At the r2SCAN+rVV10 level, Rb2NbSe3 (space group P-1, #2) shows a formation energy relative to the convex hull of 29 meV/atom, an E_coh of 4.03 eV/atom and a crystal density of 3.98 g/cm³.